PBEsol gives the ordered Hf0.5Ti0.5O2 (010) surface (space group P21212) (slab thickness = 7.6 Å) an ionisation energy of 6.52 eV. PBE+D3(BJ) gives an ultrathin sheet of ordered InTe0.5S0.5 an ionisation energy of 5.24 eV.